Crystal & System & Functional & Smallest adsorbate–inhibitor H–H separation [Å] & Ru height of the precursor above the pristine layer's top heavy atom [Å] & net Bader charge of the adsorbed molecule [e] \\
\hline
Cu(111) (clean surface) & bis(cyclopentadienyl)ruthenium adsorbed on a full inhibitor layer of aniline (bound by aniline → C6H6N* + ½ H2; 5.4 per nm²), less one molecule per cell,, slab cell with a surface area of 1.48 nm² & r²SCAN+rVV10 & 2.19 & 3.1 & 0.01 \\